crystal; symmetry; method; remark; result
Ca3GeO; Imma; PBEsol; -; maximum zone-centre phonon frequency ω_max of the modelled cell 380.6 cm^-1
RbKNaP; F-43m; PBEsol; doubtful; "mean electronic dielectric constant ε∞ 7.054; isotropically averaged refractive index n(λ → ∞) 2.656"
SrCaPCl; P3m1; LDA; without LO-TO splitting; ω_max(Γ) 263 cm^-1
ZrPt2S2Se4; P3m1; SCAN+rVV10; -; heat of formation -0.91 eV atom⁻¹